formula & symmetry & theory & remark & result & experimental value \\
\hline
Ba$_3$IrO$_5$ & Immm, No. 71 & DFT (r2SCAN) & the magnetic order is undecided & maximum atomic magnetic moment μ$_{max}$ 0.25 μ_B; magnetic polarization J 0.04 T; Fermi-level spin polarization magnitude 16 %; energy of the lowest non-ferromagnetic order relative to the ferromagnetic state 0.0 meV per magnetic atom & - \\
zinc metagermanate ilmenite & - & hybrid DFT (HSE06) & or more & smallest HSE06 direct gap between the first and second conduction bands near the band edge 3 eV & - \\
CoTi$_2$O$_2$(PO$_4$)$_2$ & P2$_1$/c, No. 14 & Boltzmann equation in r2SCAN+U & - & wave-like tunneling fraction of the lattice thermal conductivity at 300 K from the Boltzmann transport equation with r2SCAN+U 13.00 %; mean relative phonon linewidth at 300 K (BTE, r2SCAN+U) 1.80 % & - \\
ErCuSe2 & P3m1 & r2SCANh & - & ρ 7.12 g cm⁻³; formation energy ΔE$_{cp}$ relative to the most competing phases 0 meV/atom & ErCuSe2 (trigonal, P-3): density = 7.06 g/cm³ (X-ray) \\
Ag$_2$ZnSiSe$_2$S$_2$ & C2, No. 5 & DFT (r2SCAN) & - & ΔH$_f$ -0.5 eV/atom & - \\
CsMgNbO$_4$ & F$\bar{4}$3m, No. 216 & DFT (r2SCAN) & - & elastic shear modulus 16 GPa; Young's modulus 45 GPa & - \\
barium yttrium oxide & Pnma, No. 62 & r2SCAN0 & - & ion-clamped dielectric constant 3.65; wavenumber of the lowest optical phonon at the Γ point 58 cm⁻¹; max. Gamma-point phonon frequency (incl. LO/TO splitting) 603 cm⁻¹ & - \\
Hf$_2$VAl$_3$ & R$\bar{3}$m, No. 166 & DFT (r2SCAN) & - & ΔH$_f$ -0.5 eV/atom & - \\